Simulation summary

[PBEsol on r²SCAN+rVV10 geometries] perovskite BaTiO3 with 1 In for Ti and 1 Nb for Ti in 8 formula units, lowest arrangement found, stress-free, space group Cm, pseudocubic axes a ≤ b ≤ c (remark: not checked against measurements): mean Born effective charge of Ba along a = 2.78 e, mean Born effective charge of Ba along b = 2.78 e, mean Born effective charge of Ba along c = 2.84 e, mean Born effective charge of Ti along a = 6.03 e, mean Born effective charge of Ti along b = 6.03 e, mean Born effective charge of Ti along c = 5.55 e